Within PBE+D3(BJ), chromic iodide (P3<sub>1</sub>12) is found to have a cell volume per atom of 32.9 Å³ per atom.
Within Stillinger-Weber (force field), ZnHg8S3Te6 (P31m) is found to have a cell volume per atom of 29.9 Å³ per atom.